Yb7Au3 in P63mc; r²SCAN; ρ × λ (worst axis): 38.0 ×10⁻¹⁶ Ω m²
Ni6Ir2Si in C2/m; r²SCAN; ρ × λ (worst axis): 13.3 ×10⁻¹⁶ Ω m²; transport spin polarization: 42 %
Ba5Ag2N in Fmmm; r2SCAN+rVV10; ρ × λ (worst axis): 54.6 ×10⁻¹⁶ Ω m²; transport spin polarization: -5 %
Sc3Pd in Pnma; r²SCAN; ρ × λ (worst axis): 27.2 ×10⁻¹⁶ Ω m²
Y6Ni2Pd in Immm; r²SCAN; ρ × λ (worst axis): 53.9 ×10⁻¹⁶ Ω m²
Ti3Zn2Ga4 in C2/m; r²SCAN; ρ × λ (worst axis): 54.2 ×10⁻¹⁶ Ω m²
La3P2Te in Immm; r2SCAN+rVV10; ρ × λ (worst axis): 31.3 ×10⁻¹⁶ Ω m²
Y4ScIn2 in R-3m; r²SCAN; ρ × λ (worst axis): 30.5 ×10⁻¹⁶ Ω m²; transport spin polarization: 48 %
CoRh4Ge2 in R-3m; r²SCAN; ρ × λ (worst axis): 42.2 ×10⁻¹⁶ Ω m²
Sc4MgAgIn2 in R-3m; r²SCAN; ρ × λ (worst axis): 22.9 ×10⁻¹⁶ Ω m²; transport spin polarization: -9 %
Sr3La4Te8 in C2/m; r2SCAN+rVV10; ρ × λ (worst axis): 43.7 ×10⁻¹⁶ Ω m²
Ba12Au6N in R-3; r²SCAN; ρ × λ (worst axis): 67.3 ×10⁻¹⁶ Ω m²